DFT results

1. intermetallic Ru$_3$CuAl$_2$ (space group P$\bar{3}$m1), (10$\bar{1}$0) surface plane, 7.3 Å film: HSE12s theoretical VBM–CBM gap 0.00 eV
2. Pb$_4$S$_3$Se (space group Pmmn): DFT-HSE06 theoretical VBM–CBM gap 0.86 eV
3. Zr2ZnAl, (100) film, about 11 Å thick ({110} on the underlying tetragonal axes): DFT-HSE06 theoretical VBM–CBM gap 0.00 eV
4. RuRh2Pd (space group P4/mmm), (110) surface, 7.6 Å film: DFT-r2SCAN theoretical VBM–CBM gap 0.00 eV
5. Ba$_4$SeTe$_3$ (space group Im$\bar{3}$m): PBEsol0 theoretical VBM–CBM gap 2.15 eV
6. intermetallic Mn$_2$Pt$_6$Ni (space group Fmmm): DFT-HSE06 (remark: not the ground state) theoretical VBM–CBM gap 0.00 eV
7. Mg2Cd4Se2S3Te (space group Cm): DFT-HSE06 theoretical VBM–CBM gap 1.82 eV
8. iron cobalt silicide FeCoSi (space group Pnma), (010) surface plane, 7.4 Å film: DFT-HSE06 theoretical VBM–CBM gap 0.00 eV
9. BCCuY (space group P4/nmm): DFT-HSE06 theoretical VBM–CBM gap 0.00 eV
10. beryllium cadmium zinc sulfide BeCd$_2$ZnS$_4$ (space group R3m), (11$\bar{2}$0) surface plane, 9.6 Å film: DFT-HSE06 theoretical VBM–CBM gap 3.01 eV
11. intermetallic Sc$_2$Pt$_7$RhIn$_6$ (space group Pm): HSEsol theoretical VBM–CBM gap 0.00 eV
12. tin mercury sulfide SnHgS$_2$ (space group P$\bar{1}$), (100) surface plane, 11.2 Å film: DFT-HSE06 theoretical VBM–CBM gap 0.00 eV
13. Ag$_2$GeTe$_3$ (space group Cc), (010) surface plane, 13.3 Å film: DFT-r2SCAN theoretical VBM–CBM gap 0.49 eV; vs expt.: bulk Ag2GeTe3 (phase not stated): band gap 0.25 eV (electrical)
14. cesium silver iodide Cs$_3$Ag$_2$I (space group C2/c): PBE0 theoretical VBM–CBM gap 2.72 eV
15. Sn5GeN8 (space group R-3m): DFT-HSE06 theoretical VBM–CBM gap 1.47 eV
16. Al$_{5}$CuPtSr (space group Imm2), (0 1 0) facet, thickness t = 18.2 Å: BEEF-vdW theoretical VBM–CBM gap 0.00 eV
17. zinc cadmium tin telluride ZnCdSn$_6$Te$_8$ (space group I4/mmm): DFT-HSE06 theoretical VBM–CBM gap 0.00 eV
18. zirconium tantalum nitride Zr$_4$TaN$_4$ (space group I4/m), (001) surface plane, 9.2 Å film: DFT-HSE06 theoretical VBM–CBM gap 0.00 eV
19. intermetallic ScTiCu$_4$Al$_2$ (space group I4$_1$/amd): SG4 theoretical VBM–CBM gap 0.00 eV
20. Fe6ZnGe (space group P4/mmm): PBEsol+DMFT theoretical VBM–CBM gap 0.00 eV
21. intermetallic Pt$_5$In (space group C2/m), (010) surface plane, 8.5 Å film: HSEsol theoretical VBM–CBM gap 0.00 eV
22. TiCoAl (space group Cmcm), (110) surface, 10.9 Å film: DFT-r2SCAN theoretical VBM–CBM gap 0.00 eV
23. Sc4SnBiN2 (space group P-6m2): EV93 theoretical VBM–CBM gap 0.00 eV
24. intermetallic CoCu$_3$Sn$_6$ (space group P2$_1$/c), (001) surface plane, 18.2 Å film: r2SCAN+rVV10 theoretical VBM–CBM gap 0.00 eV
25. intermetallic Mg$_4$In$_3$Ga (space group P4/mmm), (110) surface plane, 6.8 Å film: HSE12 theoretical VBM–CBM gap 0.00 eV
26. BrCuO$_2$ (space group R$\bar{3}$m), (11$\bar{2}$0) surface plane, 4.7 Å film: HISS (remark: doubtful) theoretical VBM–CBM gap 0.57 eV
27. GaVO$_4$ (gallium vanadate) (space group C2/m), (001) surface plane, 6.2 Å film: DFT-HSE06 theoretical VBM–CBM gap 3.89 eV
28. IPdTe (space group P4$_2$/mmc), (001) surface plane, 5.6 Å film: DFT-HSE06 theoretical VBM–CBM gap 0.00 eV
29. Cd$_4$S$_4$SeZn (space group R3m): DFT (LDA) theoretical VBM–CBM gap 0.76 eV
30. CNNbTi (space group I4$_1$md), (110) surface plane, 9.2 Å film: DFT-HSE06 theoretical VBM–CBM gap 0.00 eV
31. Hg$_3$STe$_2$ (space group Imm2), (100) surface plane, 11.2 Å film: vdW-DF-cx theoretical VBM–CBM gap 0.42 eV
32. intermetallic V$_5$Mo$_7$ (space group C2/m), (100) surface plane, 19.4 Å film: DFT-HSE06 theoretical VBM–CBM gap 0.00 eV